Computed values

crystal & symmetry & system & theory & calculated E$_{g}$^dir [eV] & lab value \\
\hline
NaCl-type sodium iodide & - & - & HSEsol & 4.644 & band gap = 5.9 eV \\
rhombohedral PbSnTe$_{2}$ & R$\bar{3}$m, #166 & - & HSE06 & 0.612 & - \\
monoclinic C$_{8}$Si$_{7}$Sn & Cm, #8 & - & PBEsol & 1.204 & - \\
monoclinic AlN$_{4}$Sc$_{2}$Y & C2/m, #12 & +2% biaxial strain parallel to (100) & LDA & 1.221 & - \\
Pb3ZrTi2O9 & P4mm & +0.75% biaxial strain in the (001) plane & B3LYP & 4.389 & - \\
Ge$_{2}$SeTe & - & isolated sheet & rev-vdW-DF2 & 0.695 & - \\
half-Heusler NiSbSc & F$\bar{4}$3m, #216 & - & LDA & 1.341 & - \\
monoclinic In$_{4}$SSe$_{3}$ & Pm, #6 & - & GW (G0W0@PBE) & 0.978 & - \\